crystal, space group, case, method, remark, isotropic ¹¹⁹Sn hyperfine coupling a [MHz], axial ¹¹⁹Sn hyperfine coupling b (A∥ = a + 2b) [MHz]
rutile SnO2, P42/mnm, "Zn on Sn's site next to Zn on Sn's site, charge -3, spin 1/2, about Cs symmetry, nucleus: Sn with 6 O at 2.05 to 2.07 Å, 4.81 Å from the atom with the most spin, mean of 2 alike", HSE06 hybrid DFT, the isotropic part lacks core polarization, 8.05, -0.77